DFT results

silver bismuth niobium oxide (AgBi5Nb4O18) (#8), (15-1) surface by r2SCAN+rVV10 -> surface energy per unit area 1.08 J/m2